Computed values

bare molybdenum (110) substrate, band of the symmetric Mo-C stretch of CH bonded to two C and two Mo (mixed with the Mo-C stretch of CH bonded to two C and Mo; skeletal bend at CH bonded to two C and two Mo; one mode per cell) at the reacting site before the step C5H5* → C5H4* + H* (earlier: Cp is adsorbed alone), supercell cross-section 1.1 nm²
functional: DFT-PBEsol
mean length of the stretching bonds: 2.341 Å

gaseous Ir(allyl)(CO)3, name: (allyl)tricarbonyliridium
functional: G0W0@ωB97X-D3(BJ)//ωB97X-D3(BJ)
remark: not checked against measurements
binding energy of occupied level 19 (counted from the highest, with levels of like energy grouped): 22.0 eV
binding energy of occupied level 20 (counted from the highest, with levels of like energy grouped): 25.6 eV
binding energy of occupied level 21 (counted from the highest, with levels of like energy grouped): 34.7 eV

splitting of the germanium–oxygen bond of Ge(OH)F2-OSiH3, a cluster mimicking the oxide formed from SiGe, by a water molecule in aqueous solution, associative mechanism, in pure water, 3 extra water molecules treated explicitly
functional: ωB97M-V/SMD//B3LYP-D4
remark: this method missed its lab check
electronic energy of the reactant complex relative to the separated reactants: -32.3 kJ/mol
electronic energy of the first intermediate relative to the separated reactants (adduct): -71.3 kJ/mol
electronic energy of the second transition state relative to the separated reactants (Ge-O forms): -49.7 kJ/mol
electronic energy of the second intermediate relative to the separated reactants (adduct): -72.3 kJ/mol
electronic energy of the third transition state relative to the separated reactants (2 H transfers): -44.6 kJ/mol
electronic energy of the third intermediate relative to the separated reactants (adduct): -45.3 kJ/mol

the gas-phase protolysis Zr(OH)3Cl + H2O → Zr(OH)4 + HCl
functional: transition-state theory with Eckart tunneling on ωB97M-V//ωB97X-D3(BJ)
remark: this method missed its lab check on rates
log10 of the rate constant in cm³ molecule⁻¹ s⁻¹ (100 °C, high-pressure limit): -16.6
log10 of the rate constant in cm³ molecule⁻¹ s⁻¹ (200 °C, high-pressure limit): -15.9
log10 of the rate constant in cm³ molecule⁻¹ s⁻¹ (300 °C, high-pressure limit): -15.4
log10 of the rate constant in cm³ molecule⁻¹ s⁻¹ (400 °C, high-pressure limit): -15.0

boron nitride (BN) (F-43m), H_{i}-H_{i} complex, charge 0, C3v symmetry, local vibrational mode: the 2nd highest of 3, mainly a stretch of B-H
functional: HSE06 at r2SCAN's lattice
harmonic wavenumber: 3303 cm-1

beta-Si3N4 (P63/m), vanadium (V, which isn't a vacancy) on Si's site, charge -2, spin 3/2, about Cs symmetry, nucleus: Si with 4 N at 1.66 to 1.75 Å, 3.18 Å from the atom with the most spin, mean of 2 alike
functional: PBEsol on HSE06 geometries
remark: the isotropic part lacks core polarization
isotropic ²⁹Si hyperfine coupling a: -18.9 MHz
axial ²⁹Si hyperfine coupling b (A∥ = a + 2b): -0.64 MHz

sapphire (aluminium oxide), Ni_{Al}, charge 0, spin 1/2, about C1 symmetry, nucleus: Ni with 6 O at 1.87 to 2.01 Å, part of the defect and with the most spin
functional: DD-PBE0 on HSE06 geometries
remark: transition-metal guests' couplings missed their lab check; much of the isotropic part may be the PAW potential's error; the orbital term is left out, and may be large
isotropic ⁶¹Ni hyperfine coupling a: 79.2 MHz

monoclinic hafnium dioxide (P21/c), Sn_{Hf}-Ta_{Hf} complex, defect charge of -1
functional: DFT-r2SCAN
remark: such values missed their lab check
initial-state O 1s binding-energy shift from the perfect crystal (one atom 1.2 Å from the defect's centre): 0.36 eV
initial-state O 1s binding-energy shift from the perfect crystal (one atom 1.6 Å from the defect's centre): -0.28 eV
initial-state O 1s binding-energy shift from the perfect crystal (one atom 2.6 Å from the defect's centre): -0.50 eV
initial-state O 1s binding-energy shift from the perfect crystal (one atom 2.7 Å from the defect's centre): -0.08 eV
initial-state O 1s binding-energy shift from the perfect crystal (one atom 2.9 Å from the defect's centre): 0.04 eV
initial-state O 1s binding-energy shift from the perfect crystal (one atom 3.0 Å from the defect's centre): -0.49 eV

adsorbate-free Co(0001) surface, ordered monolayer of the phosphonic acid C18H39O3P (R-PO(OH)2 → RPO3H* + ½ H2, R = octadecyl), molecular coverage 3.17 nm⁻², 1 per periodic cell
functional: rev-vdW-DF2
remark: not checked against measurements; uncertain by about 0.2 μB
change in the ferromagnetic slab's spin moment on coating: 0.1 μB per molecule

lone Zn ad-atom on Ir(111), unreacted with the surface
functional: r2SCAN+rVV10
remark: this method missed its lab check
binding energy against the free atom (positive if bound): 2.07 eV

the second transition state in the aqueous cleavage of the Zr-O bond of Zr(OH)3-OZr(OH)3 (a cluster model of ZrO2) by HF, 4 further explicit waters, etchant at 1 mol/L, a path on which the metal first binds the new group; at this point: 2 H transfers
functional: B3LYP-D4/C-PCM
Zr-O distance (bond to the leaving group): 2.096 Å
magnitude of the imaginary frequency: 588 cm-1

monoclinic ZrO2 (P21/c), N on O's site next to Sc on Zr's site, in its lowest form at each charge
functional: DFT-HSE06
remark: the spin is unsure; not checked against measurements
transition level above valence band (+2/+1): 1.84 eV
pressure coefficient of the transition level's height above the valence band (+2/+1): 0 meV/GPa
pressure coefficient of the transition level's depth below the conduction band (+2/+1): -3 meV/GPa

Q³ α-cristobalite SiO2(101) surface (4.9 SiOH nm⁻²), band of the symmetric N-H stretch of weakly hydrogen-bonded NH2 bonded to N (mixed with the N-H stretch of NH bonded to Mo and N; one mode per cell) at the reacting site after the step O-MoCl4* + N2H4 → O-MoCl3(NHNH2)* + HCl (earlier: MoCl5 binds at O-H and loses Cl as HCl), supercell cross-section 1.6 nm²
functional: rev-vdW-DF2
remark: not checked against measurements; the product may have lower forms
infrared intensity (per cell, field normal to the surface): 22 km/mol

amorphous ternary oxide containing indium and zinc in a mole ratio of 2 to 1, O atom (bonded to 3 In and 1 Zn; 2.91 Å from the defect) at interstitial H (charge -1; as H on metal; nearest metals In at 1.9 Å, In at 2.0 Å, Zn at 2.9 Å, In at 3.1 Å and In at 3.1 Å)
functional: LAK on r2SCAN geometries
remark: such values missed their lab check; a learned potential made the glass; usually not the lowest form at this charge
quadrupole coupling C_Q of ¹⁷O: -2.16 MHz

cadmium(II) telluride (CdTe), P_{Te}-H_{i} complex, charge 0, C3v symmetry, local vibrational mode: the 2nd highest of 4, a bend or wag of H across its bond to P, 2-fold degenerate
functional: HSE06 at r2SCAN's lattice
remark: the structure may be metastable in r2SCAN
harmonic wavenumber (64-site cell, one k-point): 537 cm-1

amorphous In-Ga-Zn oxide (In:Ga:Zn = 4:1:1), O atom (neighbours Ga at 1.87 Å (which has 4 O), Ga at 1.98 Å (4 O), Zn at 2.05 Å (3 O), In at 2.18 Å (5 O); 2.54 Å from the defect) at an O vacancy (charge 0; the missing O was bonded to 2 In, 1 Ga and 1 Zn; nearest metals Zn at 1.7 Å, Ga at 1.7 Å, In at 2.4 Å, In at 2.4 Å and Ga at 3.3 Å), 1 eV broadening, energy scale calibrated to ZnO's measured peak
functional: LAK with a full core hole on r2SCAN geometries
remark: not checked against measurements; a learned potential made the glass
peak cross-section of the O K-edge absorption (1st of 3 peaks): 0.98 Mb
peak cross-section of the O K-edge absorption (2nd of 3 peaks): 1.03 Mb
peak cross-section of the O K-edge absorption (3rd of 3 peaks): 0.36 Mb

outward B diffusion at NbSi2(10-12) (Si-terminated), from the preferred subsurface site in the top 2.15 Å to the preferred adsorption site, at 1.0 B atoms per nm²
functional: rev-vdW-DF2
remark: not checked against measurements; the highest saddle may be that of a move along the surface
zero-point correction to the barrier: -0.03 eV
rate prefactor (300 °C): 8.3e+12 s⁻¹

oxalic acid cleavage of the W-O bond in WO2(OH)-OWO2OH, a cluster model of WO3, in aqueous solution, with 3 extra explicit water molecules and 1 M etchant, route where the new group first attaches to the metal
functional: PBE0-D3(BJ)/SMD//B3LYP-D4
remark: this method missed its lab check; the change with temperature is unreliable; the metal has fewer neighbors than in many solids, so may react far more easily than its film; the metal may hold too few waters; ωB97M-V's barriers on metals are below measured ones; forms with a further bridge, which can be much lower, were left out
log10 of the Eyring rate per bond in s⁻¹ (80 °C, 1 mol/L of etchant): 6.8

amorphous ternary oxide containing indium and zinc in a mole ratio of 1 to 3, O atom (neighbours In at 2.06 Å (which has 6 O), In at 2.07 Å (6 O), In at 2.08 Å (6 O); 3.86 Å from the defect) at an O vacancy holding one H (charge -1; as H on metal; the missing O was bonded to 1 In and 3 Zn; nearest metals Zn at 1.9 Å, Zn at 2.1 Å, Zn at 2.1 Å, In at 2.2 Å and Zn at 3.1 Å)
functional: LAK ΔSCF on r2SCAN geometries
remark: not checked against measurements; a learned potential made the glass; it may ionize in a larger cell; metals trap two of the electrons, and in HSE06 such forms are almost never as stable as charge +1; without the cell's charged background, about 0.2 eV higher per unit of positive charge
core-level O 1s binding-energy shift (relative to its element's mean in the defect-free film): -0.50 eV

one Ne atom on free-standing pristine monolayer InSe, at the transition state for passing through
functional: r2SCAN+rVV10
harmonic wavenumber of the guest with the sheet held still (highest mode): 334 cm-1
harmonic wavenumber of the guest with the sheet held still (2nd highest mode): 327 cm-1
imaginary wavenumber along the path with the sheet held still: 165 cm-1

the reaction cyclo[C(CHO)CHCHCHCH]* → cyclo[C(CO)CHCHCHCH]* + H* on Pt(111)
functional: RPBE//rev-vdW-DF2
activation barrier from the adsorbed reactant: 0.38 eV

H at an interstitial site in amorphous In-Ga-Zn oxide (In:Ga:Zn = 1:3:2 at. ratio), 168-atom cell, configuration 1
functional: HSE06 (relaxed in HSE06) + transition-state theory with r2SCAN prefactors
remark: a learned potential made the glass; the activation energy is too high, to judge by measurements
log10 of the defect's diffusivity in cm²/s (at 100 °C, Fermi level at the conduction band minimum, with trapping at charge -1): -19.1
log10 of the defect's diffusivity in cm²/s (at 200 °C, Fermi level at the conduction band minimum, with trapping at charge -1): -15.4

gas-phase dissociative electron attachment e⁻ + P(iPr)3 → P(iPr)2⁻ + iPr
functional: r2SCAN-D4//ωB97X-D3(BJ)
remark: not checked against measurements
thermochemical threshold energy at 0 K: 1.59 eV

ordered Hf0.5Zr0.5O2 (Pc), Y_{Hf}-H_{i} complex, polar orthorhombic phase, Hf and Zr in alternate (001) planes, charge -1, spin 1/2, about C1 symmetry, nucleus: Zr with 7 O at 2.03 to 2.30 Å, 3.55 Å from the atom with the most spin
functional: PBEsol on HSE06 geometries
remark: not checked against measurements; this charge is never the stable one; the sign means little, as η is near 1
quadrupole coupling eQVzz/h of ⁹¹Zr: 21.0 MHz